Calculated properties

Q: What does r2SCAN+rVV10 give for the sodium beryllium fluoride NaBe2F5 (No. 5)?
A: The calculated density is 2.39 g/cc, the energy relative to competing phases is 44 meV per atom and the cohesive energy (E_coh) is 5.04 eV per atom.

Q: What does r2SCAN meta-GGA give for the potassium magnesium bismuth antimonide K2Mg2BiSb2 (No. 129)?
A: The calculated density is 4.09 g/cc, the energy relative to competing phases is 75 meV per atom, the cohesive energy (E_coh) is 2.35 eV per atom and the DOS(E_F) is 0.42 per eV per atom.

Task: estimate the r2SCAN+rVV10 result for the cesium lithium rhodium fluoride Cs2LiRhF6 (No. 225).
Answer: calculated density 5.33 g/cc and cohesive energy (E_coh) 4.10 eV per atom

Task: estimate the r2SCAN meta-GGA result for C1 Li1 N1 S1 (No. 31).
Answer: calculated density 1.77 g/cc, energy relative to competing phases 154 meV per atom and cohesive energy (E_coh) 4.65 eV per atom

Q: What does r2SCAN meta-GGA give for LiPt2Ga intermetallic (No. 139)?
A: The calculated density is 14.26 g/cc, the energy relative to competing phases is -101 meV per atom, the cohesive energy (E_coh) is 4.74 eV per atom and the DOS(E_F) is 0.20 per eV per atom.

Q: What does r2SCAN meta-GGA give for the potassium zinc aluminum nitride KZnAlN2 (No. 156)?
A: The calculated density is 3.92 g/cc, the energy relative to competing phases is 135 meV per atom and the cohesive energy (E_coh) is 3.70 eV per atom.

Q: What does r2SCAN meta-GGA give for CdPb3 (Pm-3m)?
A: The calculated density is 10.39 g/cc and the DOS(E_F) is 0.368 per eV per atom.

Task: estimate the GGA-PBEsol result for B2 Cr1 Si1 W4 (No. 140).
Answer: calculated density 14.59 g/cc and DOS(E_F) 0.67 per eV per atom

Task: estimate the r2SCAN meta-GGA result for BaMg4 intermetallic (No. 139).
Answer: calculated density 2.42 g/cc, energy relative to competing phases 109 meV per atom, cohesive energy (E_coh) 1.75 eV per atom and DOS(E_F) 0.79 per eV per atom

Experiment gives PbI2 (C6 type, P-3m1) a density of 6.06 g/cm³. Experiment gives PbI2 (P-3m1) a cohesive energy of 2.02 eV per atom (heats of formation).
Task: estimate the r2SCAN+rVV10 result for 6H-PbI2 (P3m1).
Answer: calculated density 6.02 g/cc, energy relative to competing phases -732 meV per atom and cohesive energy (E_coh) 2.74 eV per atom

Task: estimate the r2SCAN meta-GGA result for Ca3 In10 Sb2 Te1 (No. 123).
Answer: calculated density 6.02 g/cc, cohesive energy (E_coh) 2.82 eV per atom and DOS(E_F) 0.47 per eV per atom

When Zr2InC (P63/mmc) is measured, the density is 7.1 g/cm³ (theoretical density from lattice parameters).
Task: estimate the r2SCAN+rVV10 result for Zr2InC MAX phase (P63/mmc).
Answer: calculated density 7.04 g/cc, energy relative to competing phases -32 meV per atom, cohesive energy (E_coh) 6.43 eV per atom and DOS(E_F) 0.26 per eV per atom